Simulation summary

Q: What does a mean-field microkinetic model on optB88-vdW//rev-vdW-DF2 (worse than guessing on published processes) give for NiSi thermal ALD with an AB sequence of Ni(tmeda)Cl2 and SiH2I2 on Ni/Si-terminated NiSi(010) (axes b < a < c) (doses: 10 Pa for 2 s then 100 Pa for 10 s, with 5 s purges, tmeda: tetramethylethylenediamine) (remark: this model missed its lab check; growth from the precursor alone may be false; the model has no sink for the precursor's carbon, so any that stays limits growth; some by-products' volatility is assumed; saturation is unsure, as dense layers rebuild the surface; self-limited growth; the amount may depend on the film's assumed reach; the deposit may be partly another silicide or the metal)?
A: The net growth per cycle (GPC) of Ni at 300 °C is 16 atoms/nm² and the net growth per cycle (GPC) of Si at 300 °C is 20 atoms/nm².